Simulation summary

Crystal & Space group & Case & Theory & Remark & Substitution energy E$_{sub}$ [eV] \\
\hline
ordered Ge$_{1.5}$Si$_{5.5}$C & P1 & P on the C site (P$_\text{C}$) (next to 4 Si), sublattice concentration 1/4 & r2SCAN+SOC & doubtful: it includes the strain energy of another functional's geometry & -1.39 \\